With r²SCAN+rVV10, we obtain for the reaction Si-OH + H2S → Si-SH + H2O of one molecule with one Si-OH bond in amorphous SiO2 network averaging 1/6 OH group per Si atom (model stoichiometry Si36O75H6) (at one 1.62 Å bond picked for a low product, with the attacked Si bonded to 4 O, and the leaving O to 1 H and 1 Si at an angle of 118° to the bond, in the product) (remark: the glass is a bond-switching model) a Si–S distance (attacked atom to the molecule's S) of 2.12 angstrom.